At the r2SCAN+rVV10 level, FrHgSbTe3 in P2_1/m shows a computed least direct gap of 1.22 eV, a computed band gap with spin-orbit coupling of 0.93 eV and a computed least direct gap with spin-orbit coupling of 1.02 eV.

According to r2SCAN+U, La4Mn3TiO12 in P-1 has a computed least direct gap of 0.59 eV.

At the HSE06 level, PZT 50/50 in R3m shows a computed least direct gap of 3.93 eV, a computed band gap with spin-orbit coupling of 3.68 eV and a computed least direct gap with spin-orbit coupling of 3.68 eV.

At the r2SCAN+rVV10 level, RbPCl6 in C2/c shows a computed least direct gap of 2.34 eV.

According to HSE06, CsCu3TiS4 in P2_1/m has a computed least direct gap of 2.84 eV and a computed band gap with spin-orbit coupling of 2.54 eV.

According to HSE06, CuCNH2S2 in P2_12_12_1 has a computed least direct gap of 2.84 eV and a computed band gap with spin-orbit coupling of 2.73 eV.

At the r2SCAN+rVV10 level, Cs3SnGe2Br9 in P-3m1 shows a computed least direct gap of 0.51 eV and a computed band gap with spin-orbit coupling of 0.29 eV.

According to r2SCAN+rVV10, Ba2InGaS5 in Cmc2_1 has a computed least direct gap of 2.04 eV.